crystal, system, method, remark, shift of the vacuum level from the unmodified surface (against the potential deep in the slab) [eV]
"diamond(111), with one H on each top C atom, after adsorbing 18.3 O per nm²", 0.88 nm² cell, RPBE//r²SCAN+rVV10, r2SCAN+rVV10 missed its lab check on level shifts, 1.85
"bare ZrO2(001) (monoclinic, rearranged, 2.8 O replaced per nm², 2 Cl added per O removed)", 1.07 nm² cell, rev-vdW-DF2//r²SCAN+rVV10, "a rebuilt layer, which a real surface needn't reach", 0.25
"a rearranged form of hydroxylated tetragonal SrTiO3(001), SrO-ended, with OH that bridge two Sr and lattice OH, after adsorbing 6.6 HF per nm²", 1.21 nm² cell, r²SCAN+rVV10, "a rebuilt layer, which a real surface needn't reach", 1.37
"GaN(0001) with 75% of the surface Ga atoms terminated by NH2 and 25% by NH3, after adsorption of 7.6 HF/nm²", 1.05 nm² cell, rev-vdW-DF2//r²SCAN+rVV10, the polar slab has an unscreened field, 0.55
"Ge(110), each top Ge atom capped by one H, after adsorption of 4.4 HCl nm⁻²", 1.36 nm² cell, HSE06//r²SCAN+rVV10, "a rebuilt layer, which a real surface needn't reach; r2SCAN+rVV10 missed its lab check on level shifts", 1.02
"fluorinated anatase TiO2(101), with 5.2 terminal F and 5.2 bridging F per nm², after adsorbing 6.9 HF per nm²", 1.16 nm² cell, rev-vdW-DF2//r²SCAN+rVV10, "a rebuilt layer, which a real surface needn't reach", -0.30
"initially bare Si(100), with buckled dimers (p(2×2)), after adsorbing 5.1 HBr per nm²", 1.18 nm² cell, r²SCAN+rVV10, "a rebuilt layer, which a real surface needn't reach; this method missed its lab check on level shifts", 0.27
"Cl/β-Si3N4(0001) (reconstructed, no other adsorbates, Cl coverage 12.0 nm⁻²)", 1.50 nm² cell, HSE06//r²SCAN+rVV10, "a rebuilt layer, which a real surface needn't reach", 0.56
"initially bare AlN(10-10), after adsorbing 8.6 F per nm²", 0.93 nm² cell, HSE06//r²SCAN+rVV10, "a rebuilt layer, which a real surface needn't reach", 3.41
"α-quartz SiO2(10-10) with 7.6 vicinal silanols per nm², after adsorbing 3.1 HF per nm²", 1.31 nm² cell, r²SCAN+rVV10, -, -0.33